a-In–Ga–Zn–O with cation ratio In:Ga:Zn = 1:1:4, Zn atom (bonded to 4 O; 2.29 Å from the defect) at an O vacancy (charge +2; the missing O was bonded to 1 Ga and 3 Zn; nearest metals Ga at 1.8 Å, Zn at 2.0 Å, Zn at 2.3 Å, Zn at 2.5 Å and Ga at 2.9 Å) by r²SCAN (remark: not checked against measurements; a learned potential made the glass; without the cell's charged background, about 0.2 eV higher per unit of positive charge; with the core hole its sign may differ) -> initial-state Zn 1s binding-energy shift (relative to its element's mean in the defect-free film) 0.39 eV, initial-state Zn 1s binding-energy shift (relative to the same atom without the defect) 0.35 eV